DFT results

Formula & System & Method & Remark & C_Q (e²qQ/h) of ¹⁷O [MHz] & EFG asymmetry parameter η \\
\hline
amorphous InGaZnO4 cooled from the melt at 3 K/ps & O atom (bonded to 1 In, 1 Ga and 1 Zn at 1.81 to 2.09 Å), pristine structure from quench run 3 & r2SCAN & such values missed their lab check; a learned potential made the glass & 4.92 & 0.63 \\